Calculated properties

According to vdW-DF2, MoO2Cl2 on clean TaC(100) (adsorbed as the whole molecule, 0.78 per square nanometre) has a shortest adsorbate–surface O–Ta distance of 2.01 angstrom.